SrSb₃(201) surface (space group C2/m) | r²SCAN | work function Φ: 4.00 eV